DFT results

With r2SCAN+rVV10, we obtain for As1 Ba1 Mg1 Sb1 Sr1 (Cmc2$_{1}$) an rms displacement of Mg along the a axis at 298 K of 0.105 Å, a Mg rms displacement from equilibrium along b, ⟨u_b²⟩^(1/2), at 298 K of 0.116 Å, a √⟨u_c²⟩ of Mg at 298 K of 0.113 Å, an rms displacement of Sb along the a axis at 298 K of 0.095 Å, a Sb rms displacement from equilibrium along b, ⟨u_b²⟩^(1/2), at 298 K of 0.107 Å and a √⟨u_c²⟩ of Sb at 298 K of 0.096 Å.
Calculations on CaAsP (C2) with DFT (r2SCAN) yield an rms displacement of Ca along the a axis at 298 K of 0.088 Å, a Ca rms displacement from equilibrium along b, ⟨u_b²⟩^(1/2), at 298 K of 0.106 Å, a √⟨u_c²⟩ of Ca at 298 K of 0.117 Å, an rms displacement of As along the a axis at 298 K of 0.092 Å, an As rms displacement from equilibrium along b, ⟨u_b²⟩^(1/2), at 298 K of 0.093 Å and a √⟨u_c²⟩ of As at 298 K of 0.093 Å.
With DFT (r2SCAN), we obtain for La2CuS4 (P21/c) an rms displacement of S along the a axis at 298 K of 0.100 Å, a S rms displacement from equilibrium along b, ⟨u_b²⟩^(1/2), at 298 K of 0.105 Å and a √⟨u_c²⟩ of S at 298 K of 0.112 Å.
Calculations on Na1 S7 Si1 Y3 (P6$_{3}$) with DFT (r2SCAN) yield a √⟨u_c²⟩ of S at 298 K of 0.088 Å and an rms displacement of S perpendicular to c at 298 K of 0.086 Å.
Calculations on Ag1 Cu1 In2 S8 Sn2 (Imm2) with DFT (r2SCAN) yield an rms displacement of Ag along the a axis at 298 K of 0.117 Å, an Ag rms displacement from equilibrium along b, ⟨u_b²⟩^(1/2), at 298 K of 0.140 Å, a √⟨u_c²⟩ of Ag at 298 K of 0.127 Å, an rms displacement of Cu along the a axis at 298 K of 0.116 Å, a Cu rms displacement from equilibrium along b, ⟨u_b²⟩^(1/2), at 298 K of 0.175 Å and a √⟨u_c²⟩ of Cu at 298 K of 0.137 Å.
Calculations on B4 Ni1 Y1 (I4/mmm) with DFT (r2SCAN) yield a √⟨u_c²⟩ of Y at 298 K of 0.062 Å, an rms displacement of Y perpendicular to c at 298 K of 0.062 Å, a √⟨u_c²⟩ of Ni at 298 K of 0.065 Å, an rms displacement of Ni perpendicular to c at 298 K of 0.053 Å, a √⟨u_c²⟩ of B at 298 K of 0.060 Å and an rms displacement of B perpendicular to c at 298 K of 0.065 Å.
Calculations on Ag1 Sr1 Te3 Y1 (Pnma) with r2SCAN+rVV10 yield an rms displacement of Ag along the a axis at 298 K of 0.144 Å, an Ag rms displacement from equilibrium along b, ⟨u_b²⟩^(1/2), at 298 K of 0.134 Å, a √⟨u_c²⟩ of Ag at 298 K of 0.141 Å, an rms displacement of Sr along the a axis at 298 K of 0.116 Å, a Sr rms displacement from equilibrium along b, ⟨u_b²⟩^(1/2), at 298 K of 0.100 Å and a √⟨u_c²⟩ of Sr at 298 K of 0.150 Å.
Calculations on Ba1 Cu1 F8 Sr2 (P$\bar{1}$) with DFT (r2SCAN) yield an rms displacement of Ba along the a axis at 298 K of 0.092 Å, a Ba rms displacement from equilibrium along b, ⟨u_b²⟩^(1/2), at 298 K of 0.097 Å, a √⟨u_c²⟩ of Ba at 298 K of 0.106 Å, an rms displacement of Sr along the a axis at 298 K of 0.094 Å, a Sr rms displacement from equilibrium along b, ⟨u_b²⟩^(1/2), at 298 K of 0.103 Å and a √⟨u_c²⟩ of Sr at 298 K of 0.095 Å.
With DFT (r2SCAN), we obtain for strontium zinc oxysulfide (Cmc2$_{1}$) an rms displacement of Sr along the a axis at 298 K of 0.088 Å, a Sr rms displacement from equilibrium along b, ⟨u_b²⟩^(1/2), at 298 K of 0.108 Å, a √⟨u_c²⟩ of Sr at 298 K of 0.091 Å, an rms displacement of Zn along the a axis at 298 K of 0.101 Å, a Zn rms displacement from equilibrium along b, ⟨u_b²⟩^(1/2), at 298 K of 0.094 Å and a √⟨u_c²⟩ of Zn at 298 K of 0.092 Å.
With r2SCAN+rVV10, we obtain for Bi10 Te3 (R$\bar{3}$m) a √⟨u_c²⟩ of Bi at 298 K of 0.137 Å, an rms displacement of Bi perpendicular to c at 298 K of 0.120 Å, a √⟨u_c²⟩ of Te at 298 K of 0.115 Å and an rms displacement of Te perpendicular to c at 298 K of 0.105 Å.
With r2SCAN+rVV10, we obtain for hexagonal antiperovskite Ba$_{3}$BiN a √⟨u_c²⟩ of Ba at 298 K of 0.146 Å, an rms displacement of Ba perpendicular to c at 298 K of 0.123 Å, a √⟨u_c²⟩ of Bi at 298 K of 0.137 Å, an rms displacement of Bi perpendicular to c at 298 K of 0.116 Å, a √⟨u_c²⟩ of N at 298 K of 0.108 Å and an rms displacement of N perpendicular to c at 298 K of 0.121 Å.
With DFT (r2SCAN), we obtain for Ag1 S7 Si1 Y3 (P6$_{3}$) a √⟨u_c²⟩ of Ag at 298 K of 0.126 Å, an rms displacement of Ag perpendicular to c at 298 K of 0.096 Å, a √⟨u_c²⟩ of Y at 298 K of 0.092 Å, an rms displacement of Y perpendicular to c at 298 K of 0.090 Å, a √⟨u_c²⟩ of Si at 298 K of 0.072 Å and an rms displacement of Si perpendicular to c at 298 K of 0.084 Å.
Calculations on Ba3 In2 O5 Se1 (P4/mmm) with DFT (r2SCAN) yield a √⟨u_c²⟩ of Se at 298 K of 0.156 Å and an rms displacement of Se perpendicular to c at 298 K of 0.097 Å.
Calculations on K1 Pr1 Te2 (R$\bar{3}$m) with r2SCAN+rVV10 yield a √⟨u_c²⟩ of K at 298 K of 0.132 Å, an rms displacement of K perpendicular to c at 298 K of 0.146 Å, a √⟨u_c²⟩ of Pr at 298 K of 0.121 Å, an rms displacement of Pr perpendicular to c at 298 K of 0.103 Å, a √⟨u_c²⟩ of Te at 298 K of 0.112 Å and an rms displacement of Te perpendicular to c at 298 K of 0.110 Å.
With r2SCAN+rVV10, we obtain for Cs1 Er1 S2 (R$\bar{3}$m) a √⟨u_c²⟩ of Cs at 298 K of 0.111 Å, an rms displacement of Cs perpendicular to c at 298 K of 0.127 Å, a √⟨u_c²⟩ of Er at 298 K of 0.089 Å, an rms displacement of Er perpendicular to c at 298 K of 0.082 Å, a √⟨u_c²⟩ of S at 298 K of 0.090 Å and an rms displacement of S perpendicular to c at 298 K of 0.090 Å.
Calculations on B4 Cu1 Ho2 O10 (P2$_{1}$/c) with DFT (r2SCAN) yield an rms displacement of B along the a axis at 298 K of 0.059 Å, a B rms displacement from equilibrium along b, ⟨u_b²⟩^(1/2), at 298 K of 0.062 Å, a √⟨u_c²⟩ of B at 298 K of 0.058 Å, an rms displacement of O along the a axis at 298 K of 0.063 Å, an O rms displacement from equilibrium along b, ⟨u_b²⟩^(1/2), at 298 K of 0.069 Å and a √⟨u_c²⟩ of O at 298 K of 0.063 Å.
Calculations on Au1 P1 Sr2 (P2$_{1}$/m) with r2SCAN+rVV10 yield an rms displacement of Sr along the a axis at 298 K of 0.105 Å, a Sr rms displacement from equilibrium along b, ⟨u_b²⟩^(1/2), at 298 K of 0.103 Å, a √⟨u_c²⟩ of Sr at 298 K of 0.102 Å, an rms displacement of Au along the a axis at 298 K of 0.117 Å, an Au rms displacement from equilibrium along b, ⟨u_b²⟩^(1/2), at 298 K of 0.127 Å and a √⟨u_c²⟩ of Au at 298 K of 0.105 Å.
Calculations on calcium gallate (Pna2$_{1}$) with DFT (r2SCAN) yield an rms displacement of O along the a axis at 298 K of 0.091 Å, an O rms displacement from equilibrium along b, ⟨u_b²⟩^(1/2), at 298 K of 0.108 Å and a √⟨u_c²⟩ of O at 298 K of 0.094 Å.
With r2SCAN+rVV10, we obtain for TlI (Cmcm) an rms displacement of Tl along the a axis at 298 K of 0.189 Å, a Tl rms displacement from equilibrium along b, ⟨u_b²⟩^(1/2), at 298 K of 0.190 Å, a √⟨u_c²⟩ of Tl at 298 K of 0.176 Å, an rms displacement of I along the a axis at 298 K of 0.151 Å, an I rms displacement from equilibrium along b, ⟨u_b²⟩^(1/2), at 298 K of 0.164 Å and a √⟨u_c²⟩ of I at 298 K of 0.152 Å.
With DFT (r2SCAN), we obtain for Y4N2Se2S (C2/m) an rms displacement of Y along the a axis at 298 K of 0.077 Å, an Y rms displacement from equilibrium along b, ⟨u_b²⟩^(1/2), at 298 K of 0.071 Å, a √⟨u_c²⟩ of Y at 298 K of 0.075 Å, an rms displacement of N along the a axis at 298 K of 0.087 Å, a N rms displacement from equilibrium along b, ⟨u_b²⟩^(1/2), at 298 K of 0.077 Å and a √⟨u_c²⟩ of N at 298 K of 0.082 Å.
With r2SCAN+U+rVV10, we obtain for Cl9 Rb3 W2 (P6$_{3}$/mmc) a √⟨u_c²⟩ of Rb at 298 K of 0.180 Å, an rms displacement of Rb perpendicular to c at 298 K of 0.176 Å, a √⟨u_c²⟩ of W at 298 K of 0.139 Å, an rms displacement of W perpendicular to c at 298 K of 0.118 Å, a √⟨u_c²⟩ of Cl at 298 K of 0.166 Å and an rms displacement of Cl perpendicular to c at 298 K of 0.159 Å.
With DFT (r2SCAN), we obtain for In3 S5 Tl1 (C2/m) an rms displacement of S along the a axis at 298 K of 0.129 Å, a S rms displacement from equilibrium along b, ⟨u_b²⟩^(1/2), at 298 K of 0.117 Å and a √⟨u_c²⟩ of S at 298 K of 0.114 Å.
With r2SCAN+rVV10, we obtain for Cu2CdGeTe4 (I-42m) a √⟨u_c²⟩ of Te at 298 K of 0.110 Å and an rms displacement of Te perpendicular to c at 298 K of 0.110 Å.
Calculations on sanguite (potassium copper trichloride) with DFT (r2SCAN) yield an rms displacement of K along the a axis at 298 K of 0.172 Å, a K rms displacement from equilibrium along b, ⟨u_b²⟩^(1/2), at 298 K of 0.157 Å, a √⟨u_c²⟩ of K at 298 K of 0.198 Å, an rms displacement of Cu along the a axis at 298 K of 0.176 Å, a Cu rms displacement from equilibrium along b, ⟨u_b²⟩^(1/2), at 298 K of 0.130 Å and a √⟨u_c²⟩ of Cu at 298 K of 0.160 Å.